Calculated properties

With r2SCAN, we obtain for inverse spinel TiMg2O4 (No. 74) a modulus of rigidity (G) of 79 GPa and a Young's modulus E of 204 GPa.
With r2SCAN, we obtain for cubic AuNi4Y (No. 216) (spin-paired calculation) a modulus of rigidity (G) of 74 GPa and a Young's modulus E of 192 GPa.
Calculations on hexagonal ZnLi2Ge (No. 194) with r2SCAN yield a modulus of rigidity (G) of 42.1 GPa and a Young's modulus E of 97 GPa.
With r2SCAN, we obtain for orthorhombic Pd2GdS (No. 63) a modulus of rigidity (G) of 28 GPa and a Young's modulus E of 76 GPa.
Calculations on orthorhombic BeTiSi (No. 62) with r2SCAN yield a modulus of rigidity (G) of 122 GPa and a Young's modulus E of 287 GPa.
With PBE, we obtain for tetragonal Pt3CeB (No. 99) a modulus of rigidity (G) of 61.5 GPa and a Young's modulus E of 165 GPa.
Calculations on tetragonal CdZr (No. 123) with r2SCAN yield a modulus of rigidity (G) of 49 GPa and a Young's modulus E of 124 GPa.
Calculations on triclinic Fe3Bi2Na2F17 (No. 2) with r2SCAN+rVV10 yield a modulus of rigidity (G) of 22 GPa and a Young's modulus E of 56 GPa.
With PBE, we obtain for orthorhombic BaP2N4 (No. 46) a modulus of rigidity (G) of 56.6 GPa and a Young's modulus E of 147 GPa.
Calculations on Lu4Ni3O9 (P-1) with r2SCAN yield a modulus of rigidity (G) of 58 GPa and a Young's modulus E of 154 GPa.
With r2SCAN, we obtain for CrB-type VB (No. 63) a modulus of rigidity (G) of 247.2 GPa and a Young's modulus E of 577 GPa.
With r2SCAN, we obtain for tetragonal ZnAg2Ti6 (No. 139) (spin-paired calculation) a modulus of rigidity (G) of 58 GPa and a Young's modulus E of 149 GPa.
With r2SCAN, we obtain for Rh8Hg3Zn3Sn2 (Pm-3m) a modulus of rigidity (G) of 57 GPa and a Young's modulus E of 154 GPa.
Calculations on hexagonal Ga5HgY3 (No. 189) (spin-paired calculation) with r2SCAN yield a modulus of rigidity (G) of 50 GPa and a Young's modulus E of 123 GPa.
Calculations on tetragonal TbB4 (No. 127) with PBE yield a modulus of rigidity (G) of 144.9 GPa and a Young's modulus E of 343 GPa.
With r2SCAN, we obtain for cubic In2LuLi (No. 225) a modulus of rigidity (G) of 24.6 GPa and a Young's modulus E of 63 GPa.
With r2SCAN+rVV10, we obtain for tetragonal TaO2F (No. 123) a modulus of rigidity (G) of 97 GPa and a Young's modulus E of 250 GPa.
With r2SCAN, we obtain for calcite-type AlBO3 (R-3c) a modulus of rigidity (G) of 153 GPa and a Young's modulus E of 375 GPa.
With r2SCAN, we obtain for tetragonal In2Pt8Si (No. 123) a modulus of rigidity (G) of 69 GPa and a Young's modulus E of 189 GPa.
Calculations on PrFe2B6 (Cmmm) with PBE yield a modulus of rigidity (G) of 166 GPa and a Young's modulus E of 392 GPa.
With r2SCAN, we obtain for tetragonal MoTiC2 (No. 141) a modulus of rigidity (G) of 206 GPa and a Young's modulus E of 507 GPa.
Calculations on LaAgHgAs2 (P3m1) with r2SCAN+rVV10 yield a modulus of rigidity (G) of 18 GPa and a Young's modulus E of 49 GPa.
With r2SCAN+rVV10, we obtain for BaTi(BO3)2 (P63/m) (no spin) a modulus of rigidity (G) of 30 GPa and a Young's modulus E of 82 GPa.
Calculations on orthorhombic MnO2H (No. 62) with r2SCAN+rVV10 yield a modulus of rigidity (G) of 59 GPa and a Young's modulus E of 148 GPa.